| Compound | Symmetry | Case | Theory | Remark | Result | experimental value |
|---|---|---|---|---|---|---|
| Sr2PtCu3As4 | P-4m2 | Pb substituting for As (site 2 of 3), 25% Pb | LDA | - | density of states within about 0.4 eV of the Fermi level 0.351 states/eV per atom | - |
| AgZn2AlS4 | I-42m | - | CAM-B3LYP | - | theoretical band gap 5.8 eV | - |
| Sc2In3AlN6 | P31m | oxygen atom occupying a nitrogen lattice site (next to 3 In and 1 Sc), 5.56% O doping | HSE06 | - | theoretical widest gap near the Fermi level 2.156 eV; theoretical gap between filled and empty levels 0.000 eV | - |
| CdAs2 | I4122 | In substituting for As, 1 in 16 | r2SCAN+D4 | doubtful: it includes the strain energy of another functional's geometry | substitution energy 1.7 eV | - |
| YRuPbSi | P21/m | - | vdW-DF-cx | - | density of states within about 0.4 eV of the Fermi level 0.381 states/eV per atom | - |
| (010)-oriented Nb2WMo3 surface | Cmmm | 20.2 Å thick film | r2SCAN+SOC | - | surface energy 3.0 J/m² | - |
| PdCuZnAl | - | (110) film, about 11 Å thick | HSEsol | - | theoretical band gap 0.0 eV | - |
| HfNb2TiO8 | Imm2 | - | PBEsol+DMFT | - | largest lasting moment of a d shell in the paramagnet 0.751 μB; largest instantaneous moment of a d shell 1.417 μB; mass enhancement of the quasiparticles 1.782 | - |
| Hf2Se3Te | Pm | 2D sheet, thickness 1 layer | LDA | - | density of states within about 0.2 eV of the Fermi level 0.132 states/eV per atom | - |
| (110)-oriented barium titanate surface | C2/c | 15.1 Å thick film | r²SCAN | - | theoretical band gap 3.9 eV | bulk BaTiO3 (tetragonal, P4mm): band gap 3.26 eV (298 K) |
| Ge3Te4 | - | thin (001)-oriented layer, thickness of about 12 Å, with substitution of the outermost Te by Se | PBEsol | - | mean distance to the nearest neighbour 2.737 Å; height between the outermost atoms 9.524 Å; distance from a replaced site to the nearest atom of the rest of the film 2.621 Å | - |
| (100)-oriented SnGe surface | P21 | H-passivated thin film, t = 12.6 Å | LDA | - | electron affinity 4.1 eV | - |
| (110)-oriented Zr4Ag surface | I4/m | 5.0 Å thick film | PBEsol | - | density of states within about 0.2 eV of the Fermi level 1.542 states/eV per atom | - |
| BaMn3O6 | C2/m | - | PBEsol | not the ground state | density of states within about 0.4 eV of the Fermi level 0.393 states/eV per atom; spin polarisation near the Fermi level -9.73 %; largest spin moment on one atom 3.068 μB | - |
| Cs2LaBiSe4 | P2/m | - | r2SCAN+rVV10 | - | theoretical widest gap near the Fermi level 1.989 eV; theoretical gap between filled and empty levels 1.989 eV | - |
| NbMoN | P4/nmm | neutral vacant molybdenum site, 24-atom cell, μi = μi(pure element) | LDA | doubtful: it includes the strain energy of another functional's geometry | formation energy 3.7 eV | - |
| BaPt3 | C2/m | neutral vacant platinum site (site 3 of 3), supercell of 36 atoms | r²SCAN | - | mean outward shift of the defect site's first shell of neighbours 0.052 Å; largest shift of a host atom 0.189 Å | - |
| Fe5CoPd2Pt2 | Pmm2 | - | HSE06 | doubtful: the cells may be in different spin or electronic states, so their differences needn't come from the stated change | density of states within about 0.4 eV of the Fermi level 0.342 states/eV per atom; spin polarisation near the Fermi level -46.08 % | - |
| CaTiSb2 | R-3m | zirconium atom occupying a titanium lattice site, 1/7 substitution | BEEF-vdW | doubtful: it includes the strain energy of another functional's geometry | substitution energy -0.6 eV | - |
| cubic BaMoO3 | - | manganese atom occupying a molybdenum lattice site, 1/8 substitution | PBEsol | doubtful | spin polarisation near the Fermi level 10.10 % | - |
| Cu2HgO4 | I41/amd | neutral hydrogen in an interstitial position, supercell of 28 atoms | r²SCAN | - | largest shift of a host atom 0.532 Å | - |
| (11-20)-oriented FeCoNi2 surface | P-3m1 | 6.2 Å thick film | r2SCAN+rVV10 | - | work function 4.3 eV | - |
| (100)-oriented Hg2SeTe surface | Pmn21 | 6.7 Å thick film | LDA | - | electron affinity 4.7 eV | - |
| HfZrNbS6 | P312 | - | r2SCAN+D3(BJ) | - | volume 21 Å³ per atom | - |
| MgPb2SnSe4 | P-1 | bromine atom occupying a selenium lattice site (next to 1 Mg, 3 Pb and 2 Sn), 1/16 substitution | HSE06 | - | theoretical widest gap near the Fermi level 0.706 eV; theoretical gap between filled and empty levels 0.000 eV | - |
| Sc6IrO12 | R-3 | neutral O vacancy (3-fold site), 38-atom cell, from the pure elements | HSE06 | - | formation energy 1.9 eV | - |
| TaRu2Pt | P4/mmm | neutral vacant platinum site, 32-atom cell, μi = μi(pure element) | r²SCAN | - | formation energy 4.1 eV | - |
| UAuCu4 | F-43m | neutral antisite uranium on the gold sublattice, supercell of 24 atoms | PBEsol | not the ground state | mean outward shift of the defect site's first shell of neighbours -0.004 Å; largest shift of a host atom 0.352 Å | - |
| MgLaInSiO6 | I-4 | - | rMS-RPBEl | - | formation energy -2.4 eV per atom | - |
| MgRh2Al | P4/mmm | (110) surface, 10.6 Å film | HSE06 | - | work function 4.4 eV | - |
| InGaF6 | R-3 | (11-20) surface, 10.3 Å film | GAM | - | ionization potential 9.6 eV | - |
| KPb2C2O6F | P63/mmc | 2D sheet, thickness 1 layer | r2SCAN+rVV10 | - | ionization potential 5.5 eV | - |